Relaxed structures from a DFT study of the gas-phase addition W((CH3)3CN)2(N(CH3)2)2 + NH3 → W((CH3)3CNH)((CH3)3CN)(N(CH3)2)2(NH2)

They can include metastable forms and fragments. Learned potentials proposed many of the starting structures.

A free molecule (12 C, 33 H, 5 N and 1 W atoms, singlet), relaxed in ωB97X-D3(BJ):
51
pbc="F F F"
W 0.108 0.718 -0.278
C -3.66 -1.027 1.077
H -4.091 -1.845 1.676
H -4.034 -0.074 1.487
H -4.026 -1.129 0.042
C -2.127 -1.074 1.115
C -1.645 -2.404 0.531
H -2.014 -2.524 -0.499
H -0.55 -2.433 0.502
H -2.007 -3.25 1.137
C -1.642 -0.91 2.562
H -1.989 -1.74 3.199
H -0.544 -0.879 2.591
H -2.016 0.036 2.985
N -1.624 0.045 0.302
H -2.35 0.723 0.109
C 2.247 -2.763 -0.348
H 3.056 -3.443 -0.035
H 1.292 -3.303 -0.276
H 2.406 -2.492 -1.402
C 2.229 -1.505 0.537
C 3.562 -0.751 0.391
H 3.596 0.128 1.05
H 3.705 -0.404 -0.644
H 4.405 -1.41 0.655
C 2.019 -1.897 2.008
H 1.946 -0.998 2.639
H 1.095 -2.48 2.131
H 2.862 -2.509 2.365
N 1.154 -0.642 0.106
C 1.405 0.005 -2.934
H 1.839 0.665 -3.709
H 1.04 -0.91 -3.441
H 2.207 -0.277 -2.245
N 0.33 0.68 -2.23
C -0.707 1.107 -3.158
H -1.531 1.589 -2.619
H -0.31 1.822 -3.904
H -1.105 0.234 -3.711
C -0.284 3.615 -1.279
H 0.378 3.208 -2.054
H -1.052 4.243 -1.774
H 0.328 4.302 -0.654
N -0.885 2.554 -0.492
C -1.668 3.154 0.569
H -1.057 3.815 1.224
H -2.485 3.787 0.166
H -2.119 2.394 1.223
N 1.23 1.86 0.885
H 2.033 1.547 1.404
H 1.053 2.844 1.017
